DFT results

We ran r2SCAN+rVV10//rev-vdW-DF2 on the reaction N2H4* → NH2NH* + H* on Ru(0001) precovered with 1.3 dmpd per nm² (1.59 nm² cell, dmpd: 2,4-dimethylpentadienyl) (remark: the same calculation in rev-vdW-DF2 missed its lab check on clean surfaces' barriers) and found that its reaction barrier measured from the adsorbed reactant is 0.86 eV and its transition-state energy relative to the separately adsorbed products is 1.66 eV.